DFT results

Calculations on ReNiO₄ (I4₁md) with r2SCAN+U yield a cell volume per atom of 10.6 Å³ per atom. With r2SCAN+rVV10, we obtain for GeS₃ (C222₁) a net magnetization of 0.00 Bohr magnetons per atom. With DFT (r2SCAN), we obtain for PdTiSb (F4̄3m) (remark: the magnetic order is undecided) a maximum on-site magnetic moment of 0.89 Bohr magnetons, a volume magnetization μ0M of 0.00 T, an abs(P(EF)) of 0.00 % and an energy gain of the FM state over the most stable alternative spin configuration of 0.0 meV per magnetic atom. Calculations on CrMn₂O₆(110) (P4₂/mnm) with DFT (r2SCAN) yield an IP of 6.76 eV. With r2SCAN+rVV10, we obtain for Au₂O₃Se₃S (P1) a theoretical smallest direct gap of 0.48 eV. With r2SCAN+rVV10, we obtain for vanadium pentoxide (Fdd2) a theoretical band-gap energy of 2.93 eV. In experiments on V2O5 (Pmmn), the band gap is 2.23 eV. Calculations on Bi₁₂Rh₃V (R3̄) with r2SCAN+rVV10 yield a formation energy of -0.07 eV/atom. With r2SCAN+rVV10, we obtain for MoLa₃As₅ (Pcca) a crystallographic density Dx of 6.26 g/cm3, an energy above the convex hull of competing phases of 100 meV/atom, an atomisation energy per atom of 5.00 eV/atom and a total DOS at the Fermi energy of 0.17 per eV per atom. Calculations on CdCuO₂ (I4₁/amd) with r2SCAN+U yield a maximum on-site magnetic moment of 0.65 Bohr magnetons, a volume magnetization μ0M of 0.00 T and an energy gain of the FM state over the most stable alternative spin configuration of -20.3 meV per magnetic atom. With DFT (r2SCAN), we obtain for γ-molybdenum monocarbide (P6̄m2) a crystallographic density Dx of 8.67 g/cm3, an energy above the convex hull of competing phases of -59 meV/atom, an atomisation energy per atom of 6.78 eV/atom and a total DOS at the Fermi energy of 0.19 per eV per atom. In the lab, it shows a density of 8.65 g/cm³ (γ, hexagonal). With DFT (r2SCAN), we obtain for NiY₃BSe₇ (P6₃) a crystallographic density Dx of 5.59 g/cm3, an energy above the convex hull of competing phases of 47 meV/atom and an atomisation energy per atom of 4.85 eV/atom. Calculations on NiLa₂N₂ (I4/mmm) with DFT (r2SCAN) yield a B0 of 118 GPa. With hybrid DFT (HSE06), we obtain for ZrSi₂O₆ (P3̄1m) a theoretical smallest direct gap of 5.67 eV. With r2SCAN+rVV10, we obtain for the (201) surface of FeBi3 (Pnma) a surface energy γ of 0.36 J/m^2. With DFT (r2SCAN), we obtain for Mn₃NbZrSi (P3̄m1) a formation energy of -0.34 eV/atom. With DFT (r2SCAN), we obtain for GaSc₃N₄ (Cmmm) a formation energy of -1.63 eV/atom. Calculations on In₂FeMnO₆ (Pnma) with r2SCAN+U+rVV10 yield a crystallographic density Dx of 6.23 g/cm3 and an energy above the convex hull of competing phases of 1 meV/atom. Calculations on Cu3Ge (Fm-3m) with DFT (r2SCAN) yield a crystallographic density Dx of 8.78 g/cm3, an atomisation energy per atom of 3.82 eV/atom and a total DOS at the Fermi energy of 0.22 per eV per atom. Calculations on MoTcBr7 (P-1) with r2SCAN+rVV10 yield a crystallographic density Dx of 4.92 g/cm3, an energy above the convex hull of competing phases of 4 meV/atom and an atomisation energy per atom of 3.21 eV/atom. With DFT (r2SCAN), we obtain for NbZrSi₂ (P2₁/c) (no spin) a cell volume per atom of 16.8 Å³ per atom. Calculations on Fe5N (P2/m) with DFT (r2SCAN) yield a crystallographic density Dx of 7.32 g/cm3, an energy above the convex hull of competing phases of 16 meV/atom, an atomisation energy per atom of 4.74 eV/atom and a total DOS at the Fermi energy of 0.41 per eV per atom. With r2SCAN+rVV10, we obtain for InSn3Sb (R-3m) a net magnetization of 0.00 Bohr magnetons per atom. Calculations on SnGd₂O₄ (P2₁/m) with r2SCAN+rVV10 yield a maximum on-site magnetic moment of 6.85 Bohr magnetons, a volume magnetization μ0M of 0.00 T and an energy gain of the FM state over the most stable alternative spin configuration of -4 meV per magnetic atom. Calculations on Rb₂CrCl₅·H₂O (Pnma) with r2SCAN+U yield a net magnetization of 0.00 Bohr magnetons per atom. With r2SCAN+rVV10, we obtain for SiSeF₈ (P1) a cell volume per atom of 13.9 Å³ per atom. Calculations on Pt₅NiCo₃ (I4mm) with DFT (r2SCAN) yield a shear elastic modulus of 101 GPa and a modulus of elasticity of 265 GPa. Calculations on AlInZn₃N₄ (P6₃mc) with DFT (r2SCAN) yield a net magnetization of 0.00 Bohr magnetons per atom. Calculations on GeSi₂Se₆ (Cmce) with r2SCAN+rVV10 yield a net magnetization of 0.00 Bohr magnetons per atom. With r2SCAN+U+rVV10, we obtain for CuBO₃ (Pmma) a crystallographic density Dx of 4.54 g/cm3 and an energy above the convex hull of competing phases of 179 meV/atom. With PBEsol+DMFT at 600 K with a fixed double counting, we obtain for Cr₂NbC₂ (R3̄m) (double counting: fixed, bands: pbesol, kelvin: 600) a DMFT magnetic-ion character of the band-edge states (lesser of the two edge values, 0 if there is no gap or a broad band defines it) of 0.00 %. With r2SCAN+rVV10, we obtain for BeMgS₂ (Pmn2₁) a formation energy of -1.39 eV/atom. With r2SCAN+rVV10, we obtain for hafnium disulfide (R3̄m) a formation energy of -1.80 eV/atom.